First-principles data

Task: estimate the PBEsol result for trigonal Zn₂SSe (P3m1).
Answer: calculated bandgap energy 1.29 eV

Q: What does HSE06@PBE give for an isolated sheet of Sn₃MgO₄?
A: The calculated bandgap energy is 3.49 eV.

Q: What does HSE06@PBE give for monoclinic diphosphorus triselenide (P₂Se₃) (P2₁/c) (at the lattice parameters of As₂Se₃)?
A: The calculated bandgap energy is 2.03 eV.

Task: estimate the r²SCAN result for TaNbC2 (P-6m2) (+1.5% shear strain between [11-20] and [1-100]).
Answer: calculated bandgap energy 0.00 eV

Task: estimate the HSE06 result for rhombohedral Ga₄AlIn₃Sb₈ (R3m).
Answer: calculated bandgap energy 0.56 eV

Q: What does PBEsol give for LaMnSi2 (Cmcm) (-1% biaxial strain in the (100) plane)?
A: The calculated bandgap energy is 0.00 eV.

Task: estimate the PBEsol result for trigonal Ni₃AgIn₆ (P3m1) (-3.6% (112̄0) biaxial strain, out-of-plane dimension fixed).
Answer: calculated bandgap energy 0.00 eV

Task: estimate the PBE result for trigonal VMnAlC (P3m1) (P3m1 configuration, 33% heteroatomic pairs).
Answer: calculated bandgap energy 0.00 eV